Computed values

compound	space group	system	theory	remark	result
NbSi<sub>2</sub>(10-12) surface reaction Nb(CH<sub>3</sub>)<sub>3</sub>Cl<sub>2</sub>* → Nb(CH<sub>2</sub>)(CH<sub>3</sub>)<sub>2</sub>Cl<sub>2</sub>* + H* (Si-terminated slab, 13.7 at./nm² of preadsorbed Si)	-	1.53 nm² cell	rev-vdW-DF2	this method missed its lab check on clean surfaces' barriers; an adsorbed state may be short-lived; a ligand has nearly left the adsorbed molecule; the layer has a lower arrangement that the search missed	forward activation barrier from the adsorbed reactant 1.27 eV
indium zinc oxide (amorphous, 5 In per 1 Zn)	-	Zn atom (bonded to 4 O; 3.82 Å from the defect) at an O vacancy holding one H (charge -1; as H on metal; the missing O was bonded to 3 In; nearest metals In at 1.8 Å, In at 2.1 Å, In at 2.4 Å, In at 3.4 Å and In at 3.6 Å)	DFT (r2SCAN)	not checked against measurements; a learned potential made the glass; it may ionize in a larger cell; metals trap two of the electrons, and in HSE06 such forms are almost never as stable as charge +1; without the cell's charged background, about 0.2 eV higher per unit of positive charge; with the core hole its sign may differ	initial-state zinc 1s core-electron binding energy minus its mean value in the film without defects -0.03 eV; Zn 1s binding energy shift without final-state effects, relative to the same atom in the absence of the defect 0.13 eV
Ge vacancy near the SiO<sub>2</sub>/Si<sub>0.5</sub>Ge<sub>0.5</sub>(001) interface (Si<sub>0.5</sub>Ge<sub>0.5</sub> strained to Si)	-	6.4 Å into the Si0.5Ge0.5 from interface 1, at a site bonded to 2 Ge + 2 Si	HISS	one site in one model; one charge is only metastable; the defect moves or rebonds away from this site; the same calculation in HSE06 missed its lab check	trap energy E<sub>T</sub> − E<sub>V</sub> for the -3/-4 transition, with respect to the Si<sub>0.5</sub>Ge<sub>0.5</sub> valence band 1.55 eV
monoclinic hafnium dioxide	-	complex formed by a Sn substitutional on Hf and a Nb substitutional on Hf (SnHf–NbHf), charge -2, spin 1/2, about C1 symmetry, nucleus: Nb with 7 O at 1.95 to 2.28 Å, part of the defect and with the most spin	hybrid DFT (HSE06)	transition-metal guests' couplings missed their lab check; much of the isotropic part may be the PAW potential's error; the PAW potential put a test molecule's isotropic part far off; the orbital term is left out, and may be large	isotropic part of the ⁹³Nb hyperfine tensor -267 MHz
polar Pca2₁ phase of HfO<sub>2</sub> with 6.25 cat.% Pr and compensating vacancies on 1.56% of O sites	-	stress-free, one quasi-random Hf30Pr2O63 cell, uniform polarization reversal with the polar and spacer layers swapping roles	DFT (r2SCAN)	not checked against measurements; another path to the same state is lower	ferroelectric switching barrier 61.9 meV per formula unit
gallium zinc oxide (amorphous, 1 Ga per 5 Zn)	-	Zn atom (bonded to 4 O at 1.93 to 2.02 Å), defect-free, quenched sample 6	r²SCAN with semicore states	such values missed their lab check; a learned potential made the glass	nuclear quadrupole coupling constant C_Q of ⁶⁷Zn 30.8 MHz
cobalt disilicide	Fm-3m	added Si atom, having taken the site of one Co, which it pushed off	DFT (r2SCAN)	-	relaxation volume in a 192-site supercell 13.1 Å3; minimum interatomic distance between the defect atom and Co 2.21 Å; net atomic charge of the Si defect atom from Bader analysis -0.36 e
Ge–H bond of Ge(GeH<sub>3</sub>)<sub>3</sub>–H, a germanium cluster model, cleaved by HF<sub>2</sub>⁻ with NH<sub>4</sub>⁺ in water	-	3 further explicit waters, etchant at 1 mol/L, its parts already together, direct path with no adduct	PBE0-D3(BJ)/SMD//B3LYP-D4	this method missed its lab check	free energy of the pre-reaction complex with respect to the isolated reactants at 25 °C 18.2 kJ mol⁻¹; relative Gibbs free energy of the TS for Ge–F formation, Ge–H cleavage and H transfer at 25 °C (separated reactants = 0) 132.7 kJ mol⁻¹; relative Gibbs energy of the post-reaction complex (25 °C, separated reactants as zero) 33.5 kJ mol⁻¹
AlSb (F-43m) with Ge on 1.56% of the Sb sites (2.7×10²⁰ cm⁻³)	-	periodic array of neutral dopants, at the undoped r2SCAN+rVV10 lattice, no spin-orbit coupling	LAK on r²SCAN geometries	the same calculation in HSE06 missed its lab check	hole optical mass 0.412 mₑ; unscreened plasma frequency 0.947 eV
*H<sub>2</sub>O → *OH + *H on CO*-precovered Ru(0001), 9.8 CO* nm⁻²	-	1.02 nm² cell	harmonic transition-state theory on RPBE//rev-vdW-DF2	-	log10 of the rate constant of the forward reaction in s⁻¹ at 200 °C 0.1; log10 of the rate constant of the forward reaction in s⁻¹ at 300 °C 2.4; log10 of the rate constant of the forward reaction in s⁻¹ at 400 °C 4.0; log10 of the reverse rate constant in s⁻¹ at 300 °C, per site at unit coverages 2.9
amorphous indium gallium zinc oxide with an atomic ratio of In:Ga:Zn = 2:3:1	-	In atom (neighbours O at 2.07, 2.09, 2.09, 2.16 and 2.59 Å; nearest metal Ga at 3.04 Å; 1.97 Å from the defect) at an O vacancy (charge +1; the missing O was bonded to 1 In and 2 Ga; nearest metals Ga at 1.8 Å, In at 2.0 Å, Ga at 2.2 Å, Zn at 3.0 Å and In at 3.2 Å)	LAK on r²SCAN geometries	a learned potential made the glass; this form is never the stable one in HSE06	local s spin magnetization inside the PAW sphere 0.025 electrons; spin-up minus spin-down p occupancy of the atom's PAW sphere 0.036 electrons; d contribution to the atomic spin moment inside the PAW sphere 0.015 electrons
Cd-substituted wurtzite ZnS (8.33% cation-site substitution)	-	stress-free, one quasi-random Zn44Cd4S48 cell, lowest unconstrained path found for polarization reversal in 48 formula units	r²SCAN+rVV10	not checked against measurements	ferroelectric switching barrier 84.0 meV per formula unit
rhombohedral lanthanum aluminum oxide	-	C in an interstitial position (C<sub>i</sub>)	G0W0@r²SCAN + r²SCAN relaxation energies	r2SCAN misplaces the host's 4f levels; a lower state may be missing; a charge may not be stable; the host's gap may be too narrow; not converged with the cell's size; not checked against measurements	charge-state transition level (+3/+2) referenced to the VBM 2.61 eV
elementary step Ni(CH<sub>2</sub>CHCH<sub>2</sub>)<sub>2</sub>* → Ni(CH<sub>2</sub>CHCH<sub>2</sub>)(CH<sub>2</sub>CCH<sub>2</sub>)* + H* on δ-phase Ni<sub>2</sub>Si(100) in the b < a < c axis setting (Ni termination) with Cl pre-adsorbed at 5.7 per nm²	-	1.05 nm² cell	rev-vdW-DF2	this method missed its lab check on clean surfaces' barriers; the layer rearranges into a higher form than its reference, and a lower one may exist; DFT didn't follow the whole path; it binds differently on the clean surface	ΔΔE_TS (covered − clean, each vs. gas phase) 1.52 eV
amorphous In-Ga-Zn oxide (In:Ga:Zn = 3:2:1)	-	O atom (bonded to 2 In and 1 Ga at 1.86 to 2.13 Å), defect-free, quenched sample 7	r²SCAN with semicore states	such values missed their lab check; a learned potential made the glass	oxygen-17 quadrupolar coupling C_Q 5.59 MHz
aqueous oxidation of the Si-H bond of SiH(GeH<sub>3</sub>)<sub>2</sub>-H (a SiGe cluster model) by H<sub>2</sub>O<sub>2</sub> with HF	-	3 further explicit waters, etchant at 1 mol/L, its parts already together, an alternative to the lowest path found, one-step oxidation	PBE0-D3(BJ)/SMD//B3LYP-D4	this method missed its lab check	activation free energy at 25 °C (largest rise from the reactants or any earlier minimum) 144.0 kJ mol⁻¹
zinc-blende GaAs	F-43m	Zn on Ga's site next to a vacancy of As, charge +1, spin 1/2, about Cs symmetry, nucleus: As with 4 Ga at 2.45 to 2.47 Å, 2.46 Å from the atom with the most spin, mean of 2 alike	hybrid DFT (HSE06)	this charge is never the stable one	eQV_zz/h at the ⁷⁵As nucleus 28.6 MHz; EFG asymmetry parameter η 0.48; N↑ − N↓ in the atom's Voronoi cell 0.039 electrons; integrated s spin density inside the atomic PAW sphere 0.002 electrons; site-projected net spin of p character (PAW sphere) 0.016 electrons; integrated d spin density inside the atomic PAW sphere 0.001 electrons
wurtzite aluminum nitride	P6<sub>3</sub>mc	complex formed by a Si substitutional on Al and a B substitutional on Al (SiAl–BAl), charge +1, C1 symmetry, atom: the defect's Si, with 4 N as neighbours	DFT (r2SCAN)	-	ω<sub>E</sub> (stiffest axis, all other atoms clamped) 598 cm^-1; Einstein-oscillator wavenumber ν̃_E for one atom vibrating along its second-stiffest axis in an otherwise rigid lattice 539 cm^-1; Einstein-oscillator wavenumber ν̃_E for one atom vibrating along its axis of smallest force constant in an otherwise rigid lattice 530 cm^-1
rutile titania	-	Re substitutional on Ti (ReTi), net spin 2 μB at charge +1 and 3 μB at charge 0, in a metastable form at charge +1	DFT (r2SCAN)	depends on the cell's size; the host also self-traps holes; such energies were too low in their lab check	E<sub>em</sub> for hole capture at q = 0 (vertical, if radiative) 1.07 eV
clean platinum (111) surface	-	ordered monolayer of the phosphonic acid C12H11O3P (R-PO(OH)2 → RPO3H* + ½ H2, R = biphenyl-4-yl), 4.28 molecules per nm², 2 per cell	r²SCAN+rVV10 on rev-vdW-DF2 geometries	this kind of calculation missed its lab check; such changes were mostly too negative	coating-induced work function change -2.09 eV
cleavage of the Ge–Se bond by HCl in water for the GeH<sub>2</sub>(OH)-SeGeH<sub>3</sub> cluster model of GeSe	-	3 further explicit waters, etchant at 1 mol/L, its parts already together, an alternative to the lowest path found, direct path with no adduct	r²SCAN-D4/SMD//B3LYP-D4	this method missed its lab check; the vibrations don't confirm a saddle	activation free energy at 25 °C (largest rise from the reactants or any earlier minimum) 59.4 kJ mol⁻¹
α-aluminium oxide	-	complex formed by a Zr substitutional on Al and an Y substitutional on Al (ZrAl–YAl), charge -1, spin 1, about C1 symmetry, nucleus: Zr with 6 O at 2.09 to 2.22 Å, part of the defect and with the most spin	PBEsol on HSE06 geometries	not checked against measurements; the sign means little, as η is near 1	quadrupolar coupling constant of ⁹¹Zr -28.1 MHz
ZrCpCl3 adsorbed on Si-terminated ZrSi2(021) (axes c < a < b)	-	-	detailed balance with unit sticking on r²SCAN+rVV10//rev-vdW-DF2	the same calculation in rev-vdW-DF2 missed its lab check on binding energies	log10 k<sub>des</sub>(200 °C) in s⁻¹ 2.6; log10 k<sub>des</sub>(300 °C) in s⁻¹ 5.3; log10 k<sub>des</sub>(400 °C) in s⁻¹ 7.1
amorphous indium gallium zinc oxide with an atomic ratio of In:Ga:Zn = 1:3:6	-	O atom (neighbours Ga at 1.84 Å (which has 4 O), Zn at 1.93 Å (4 O), In at 2.21 Å (6 O); 3.0 Å from the defect) at an O vacancy (charge +2; the missing O was bonded to 1 Ga and 3 Zn; nearest metals Zn at 2.0 Å, Zn at 2.0 Å, Ga at 2.2 Å, Zn at 2.8 Å and Ga at 3.0 Å)	DFT (r2SCAN)	not checked against measurements; a learned potential made the glass; includes a lasting rearrangement of the glass; without the cell's charged background, about 0.2 eV higher per unit of positive charge; with the core hole its sign may differ	initial-state oxygen 1s core-electron binding energy minus its mean value in the film without defects -0.33 eV; O 1s binding energy shift without final-state effects, relative to the same atom in the absence of the defect -0.97 eV